DFT results

Interstitial Y in diamond cubic Si (Fd-3m) (charge 0, spin 3/2, about Td symmetry, nucleus: Si with 4 Si at 2.35 Å, 5.97 Å from the atom with the most spin, mean of 12 alike) was studied in DD-PBE0 on HSE06 geometries (remark: the ground state is unsure; probably depends on the cell's size; the isotropic part lacks core polarization), where its Si-29 contact hyperfine constant equals -6.26 MHz and its A_dip(²⁹Si) (A∥ = A_iso + 2A_dip) equals -0.20 MHz.